Task: estimate the r²SCAN+rVV10 result for V2O3(SO4)2 (C2).
Answer: energy relative to competing phases 35 meV per atom

Task: estimate the r²SCAN+rVV10 result for monoclinic Ga18In17MnAs35Se (No. 6).
Answer: energy relative to competing phases 31 meV per atom

Q: What does r2SCAN meta-GGA give for V2Ag6C (R-3m)?
A: The energy relative to competing phases is 69 meV per atom, the E_coh per atom is 3.91 eV atom⁻¹ and the DOS at EF is 0.42 per eV per atom.

Q: What does r²SCAN+rVV10 give for triclinic Al7BeMgLi3Sb4Te8 (No. 1)?
A: The energy relative to competing phases is 32 meV per atom.

Task: estimate the r2SCAN meta-GGA result for Mg13TeS12 (C2/m).
Answer: energy relative to competing phases 31 meV per atom

Task: estimate the r2SCAN meta-GGA result for monoclinic Cr2PdO6 (No. 10).
Answer: energy relative to competing phases 35 meV per atom and DOS at EF 0.21 per eV per atom

Task: estimate the r²SCAN+D4 result for orthorhombic Cu2BiSbS4 (No. 31).
Answer: energy relative to competing phases 21 meV per atom

Task: estimate the r2SCAN meta-GGA result for tetragonal Ir7Er3CaSi7 (No. 129).
Answer: energy relative to competing phases 8 meV per atom

Task: estimate the r2SCAN meta-GGA result for CuTcO4 (P3121).
Answer: energy relative to competing phases 22 meV per atom

Q: What does r2SCAN meta-GGA give for triclinic Ca20Si8O42C3 (No. 1)?
A: The energy relative to competing phases is 31 meV per atom.

Task: estimate the r²SCAN+rVV10 result for Ca3MgTe4 (I4/mmm).
Answer: energy relative to competing phases 39 meV per atom

Task: estimate the r2SCAN meta-GGA result for trigonal Ru7Ba8O24 (No. 164).
Answer: energy relative to competing phases -1 meV per atom

Task: estimate the r²SCAN+rVV10 result for orthorhombic In2AuPdRh (No. 65).
Answer: energy relative to competing phases 59 meV per atom and DOS at EF 0.38 per eV per atom

Q: What does HSE06 hybrid DFT give for triclinic Pt5HgBa12O18 (No. 2) (remark: with spin-orbit coupling)?
A: The energy relative to competing phases is 22 meV per atom.

Q: What does r2SCAN meta-GGA give for orthorhombic Ti2Mn2Sr3BaO12 (No. 47)?
A: The energy relative to competing phases is 32 meV per atom.

Q: What does r²SCAN+D4 give for VO2(IO3) (Pc)?
A: The energy relative to competing phases is 45 meV per atom.

Task: estimate the r2SCAN meta-GGA result for orthorhombic Sn3Ti4CaO12 (No. 59) (remark: with spin-orbit coupling).
Answer: energy relative to competing phases 92 meV per atom

Q: What does r²SCAN+U+rVV10 give for triclinic Cu2Si2O5 (No. 1)?
A: The energy relative to competing phases is 89 meV per atom.

Task: estimate the r²SCAN+rVV10 result for orthorhombic Gd3NTe3 (No. 64) (remark: with spin-orbit coupling).
Answer: energy relative to competing phases 31 meV per atom

Task: estimate the r2SCAN meta-GGA result for AgHg2BS4 (I-42m).
Answer: energy relative to competing phases 40 meV per atom

Task: estimate the r²SCAN+rVV10 result for monoclinic SbP (No. 10) (remark: with spin-orbit coupling).
Answer: energy relative to competing phases 71 meV per atom

Task: estimate the r²SCAN+rVV10 result for Cs3RbPtTe (Pmc21) (remark: with spin-orbit coupling).
Answer: energy relative to competing phases 66 meV per atom

Task: estimate the r2SCAN meta-GGA result for Ti5Mo2Zn2C6 (P-3m1).
Answer: energy relative to competing phases 38 meV per atom and DOS at EF 0.28 per eV per atom

Task: estimate the r2SCAN meta-GGA result for orthorhombic RuTcV4 (No. 65).
Answer: energy relative to competing phases -10 meV per atom and DOS at EF 0.59 per eV per atom

Task: estimate the r2SCAN meta-GGA result for monoclinic V3NbO10 (No. 4).
Answer: energy relative to competing phases 26 meV per atom

Q: What does r2SCAN meta-GGA give for monoclinic V2U2CuRbO12 (No. 14)?
A: The energy relative to competing phases is 32 meV per atom.

Q: What does r2SCAN meta-GGA give for trigonal Ba2(SO4)2·H2O (No. 144)?
A: The energy relative to competing phases is 38 meV per atom.

Task: estimate the r2SCAN meta-GGA result for monoclinic Tc3P (No. 12).
Answer: energy relative to competing phases 26 meV per atom

Task: estimate the r2SCAN meta-GGA result for monoclinic Zr5Sc8YKCsN16 (No. 10).
Answer: energy relative to competing phases 35 meV per atom and DOS at EF 0.06 per eV per atom

Q: What does r2SCAN meta-GGA give for tetragonal Cd2MgCaTe4 (No. 82)?
A: The energy relative to competing phases is 93 meV per atom.

Task: estimate the r2SCAN meta-GGA result for cubic ReCuO4 (No. 227).
Answer: energy relative to competing phases 48 meV per atom

Task: estimate the r2SCAN meta-GGA result for rhombohedral Ga3Ni2Li2 (No. 166).
Answer: energy relative to competing phases 16 meV per atom and DOS at EF 0.29 per eV per atom